crystal & symmetry & theory & electron effective mass [m_e] \\
\hline
Gd3CuSnS7 & P63 & r2SCAN & 1.10 \\